pristine RuAl (110) facet, C atom (in C11H22HfN3; bonded to H and 2 C, and to Al and Ru of the surface) of reacted HfCp(NMe2)3 (split into C11H22HfN3 (on Al and Ru) and H (on Ru)), surface coverage 1.00 nm⁻² | r2SCAN ΔSCF on r2SCAN+rVV10 geometries (remark: its lab check passed, but had no case like this; other products may be lower) | C 1s core-level binding energy relative to EF (calibrated against one experimental peak) 284.40 eV
clean (100) surface of silicon with p(2×2) ordering of buckled dimers, C atom (bonded to 3 H and C; one of 4 alike) of intact adsorbed Si(OEt)4, surface coverage 0.85 nm⁻² | HSE06 ΔSCF on r2SCAN+rVV10 geometries (remark: its lab check passed, but had no case like this; at best metastable, as a reacted form is lower) | C 1s core-level binding energy (CLBE, from the surface's pre-adsorption vacuum level, aligned to one measured peak) 290.19 eV